First-principles data

According to r2SCAN meta-GGA, the (102) surface plane of Ni2Fe (space group #139) has an electron work function of 4.7 eV.
According to Boltzmann equation in r2SCAN, Ag2Zn2ThSiO12As2 (space group #142) (temperature: 300) has a r2SCAN average phonon linewidth-to-frequency ratio at 300 K of 3.8 % and a coherence fraction κ_C/(κ_P + κ_C) at 300 K from r2SCAN BTE calculations of 38.56 %.
At the r2SCAN meta-GGA level, TiHfC2 (space group #166) shows an enthalpy of formation of -1.0 eV per atom.
According to r2SCAN+rVV10, IrNbGe (space group #62) has a crystallographic density D_x of 12.81 g/cm^3, an E_coh of 6.74 eV per atom and a DOS at E_F of 0.195 per eV per atom.